With RPBE ΔSCF on r2SCAN+rVV10 geometries, we obtain for a surface Ru atom (bonded to 2 H and 9 Ru; level with the adsorbate-free surface's top heavy atom; one of 2 alike) beside reacted 3-hexyne (turned into C6H11 (with H from the slab, on H and Ru)) on Ru(0001), with a full layer of H in fcc hollows (coverage 0.99 per nm²) (remark: its lab check passed, but had no case like this; other products may be lower) a Ru 3d5/2 core-electron binding energy (CEBE) from EF on a scale anchored to one measured line of 279.72 eV and a ΔBE(Ru 3d5/2) vs. the substrate peak of -0.28 eV.